Pt3Zn3Ge2 (R3m) / PW91 (remark: doubtful: it includes the strain energy of another functional's geometry) / formation energy from the elements -0.2 eV atom⁻¹
SnWS4 (No. 8) / optB88-vdW / formation energy from the elements -0.5 eV atom⁻¹
AlBNP (P-6m2) / PET-MAD-S 1.6+D3(BJ) (machine-learned potential) / formation energy from the elements -0.6 eV atom⁻¹
magnetite (ferrosoferric oxide) (No. 227) / DFT-PBEsol / formation energy from the elements -1.3 eV atom⁻¹; vs measured: formation enthalpy -1117.1 kJ/mol (magnetite, 298 K)
YSc2N3 (P21/m) / DFT-PBE / formation energy from the elements -1.8 eV atom⁻¹
FeCo3PtNi3 (No. 115) / TPSS (remark: doubtful: it includes the strain energy of another functional's geometry) / formation energy from the elements 0.0 eV atom⁻¹
Pt3LiPd (No. 11) / DFT (LDA) (remark: doubtful: it includes the strain energy of another functional's geometry) / formation energy from the elements -0.3 eV atom⁻¹
TaWGe2Si2 (C2/m) / PET-MAD-S 1.6 (machine-learned potential) / formation energy from the elements -0.1 eV atom⁻¹